Simulation summary

Formula  Space group  Method  Remark  Result
Th3Pt3Sb4  I-43d  DD-r2SCANH with spin-orbit coupling  -  difference between the lowest direct and fundamental band gaps (E_dir − Eg) in DD-r2SCANH 0.00 eV
SbP6  C2/m  r2SCAN+rVV10  with most of the surface rearranged  Wulff-averaged surface energy 0.37 J/m²; proportion of the equilibrium particle surface occupied by the dominant facet type 34 %; flatness of the equilibrium crystal shape 1.99; degree of elongation of the equilibrium particle shape 1.8; sphericity of the Wulff shape 0.74; 5 nm particle formation energy 0.121 eV/atom
Ti3C2N  Immm  r2SCAN  -  net magnetization 0.0 μB/atom
Co3V2O8  R-3m  r2SCAN+U  -  net magnetization 0.7 μB/atom